Calculated properties

When gallium on the titanium site (Ga_Ti) in rutile titanium dioxide (space group P42/mnm) (net magnetization 1 μB (q = 0), 0 μB (q = -1)) is calculated with DD-r2SCAN (remark: depends on the cell's size; the host also self-traps holes; from an extrapolated curve; such barriers missed their lab check, and real ones can be far lower), the classical barrier for hole capture at charge state -1 (configuration-coordinate diagram) is 0.15 eV and the nonradiative hole capture barrier in the Marcus approximation, charge state -1 before capture is 0.16 eV.
We ran HSE06 hybrid DFT on silver on the gallium site (Ag_Ga) in CuAu-I ordered InGaAs2 (space group P-4m2) (net magnetization 0 μB (q = 0), 1 μB (q = -1)) (remark: the spin is unsure; such barriers missed their lab check, and real ones can be far lower) and found that its classical e⁻ capture barrier (CCD curve crossing, q_initial = 0) is 0.75 eV, its Marcus activation energy for electron capture by the defect in charge state 0 is 0.99 eV and its nonradiative hole capture barrier in the Marcus approximation, charge state -1 before capture is 0.03 eV.
When niobium on the hafnium site adjacent to hydrogen at an interstitial site (Nb_Hf–H_i) in baddeleyite-type hafnium oxide (spin magnetic moments of 1 and 0 μB in charge states +1 and 0, respectively, metastable in charge state +1) is calculated with HISS (remark: a lower electronic state was found; one vibration describes it poorly; such barriers missed their lab check, and real ones can be far lower), the classical e⁻ capture barrier (CCD curve crossing, q_initial = +1) is 0.00 eV and the Marcus activation energy for electron capture by the defect in charge state +1 is 0.03 eV.
When a gallium antisite on the zinc site adjacent to a zinc vacancy defect (Ga_Zn–v_Zn) in IGZO (space group P2/m) (cation-ordered cell, M = 1 μB at charge +2, M = 0 μB at charge +1) is calculated with DD-r2SCAN (remark: one charge is never the lowest (negative U); from an extrapolated curve; such barriers missed their lab check, and real ones can be far lower), the classical barrier for hole capture at charge state +1 (configuration-coordinate diagram) is 0.01 eV.